1. Sr2Ag2NiO2Se2 [I4/mmm], (100) slab, 7.9 Å thick layer: HISS total magnetic moment per atom 0.11 μ_B/atom
2. VPO4F [C2/c], neutral vanadium vacancy defect (Va_V), periodic cell with 28 atoms: PBEsol+DMFT max. long-lived d moment (PM state) 0.028 Bohr magnetons, max. d-shell μ_inst 1.425 Bohr magnetons
3. Ba4Cd2AsP3 [Cm]: r2SCAN me* 0.54 m₀
4. Pb2PdCl6 [P21/c], (001) slab, 12.1 Å thick layer: PBEsol surface formation energy 0.16 J/m²
5. SnGe3 [R3m]: LDA heat of formation 0.04 eV/atom
6. Zr2Co2Au [P4/mbm], neutral Co antisite on the Zr site (Co_Zr), 30-atom supercell, referenced to the pure elements: AM05 (remark: doubtful: it includes the strain energy of another functional's geometry) ΔEf 2.40 eV
7. Zr5Zn [P4/mmm]: SevenNet-l3i5 (machine-learned potential) second-order elastic constant C44 35.86 GPa, isotropic Poisson ratio (VRH) 0.382
8. Sn5Ge4Si3 [Cm], neutral Ge vacancy defect (v_Ge) (next to 2 Ge and 2 Si), periodic cell with 36 atoms: r2SCAN+SOC DOS near EF (about ±0.4 eV) 0.159 states/eV per atom
9. orthorhombic nickel germanide [Pnma]: PBEsol heat of formation -0.38 eV/atom
10. MgZrO3 [R-3], (11-20) surface, 5.3 Å film: PBEsol electron affinity 2.75 eV
11. chalcopyrite-type CuPN2, substitutional Cr on the P site (Cr_P), 1/8 substitution: HSE06 calculated largest eigenvalue gap in the neighborhood of the Fermi level 1.283 eV, calculated occupied-unoccupied gap 0.669 eV, net spin magnetisation per cell 1 Bohr magnetons
12. V2RhC [P63/mmc]: PBEsol bulk modulus 263 GPa
13. KNaMoO2F4 [P4/nmm], (100) slab, 9.0 Å thick layer: PET-OMat-S (machine-learned potential) surface formation energy 0.22 J/m²
14. BaSrGe2N4 [I-4]: PBEsol bulk modulus 114 GPa
15. Fe2IrAl3 [P4/mmm]: HSE06 total magnetic moment per atom 0.75 μ_B/atom
16. ZrCoGe [Pnma], (100) slab, 13.0 Å thick layer: r2SCAN average nearest-neighbor distance ⟨dNN⟩ 2.450 Å, slab thickness between the outermost nuclei 12.73 Å, closest atom–atom distance 2.269 Å